Calculations on the Ti-Zr pair (Ti_Hf–Zr_Hf) in ferroelectric orthorhombic hafnium oxide (charge -2, spin 1, about C1 symmetry, nucleus: Hf with 7 O at 2.06 to 2.28 Å, 3.51 Å from the atom with the most spin) with PBEsol on HSE06 geometries (remark: hardly checked against measurements for such a metal; the electron may be partly the host's own; the isotropic part lacks core polarization) yield a Hf-177 isotropic HFCC of 3.14 MHz and a ¹⁷⁷Hf anisotropic hyperfine parameter b (A∥ = a + 2b) of 0.14 MHz.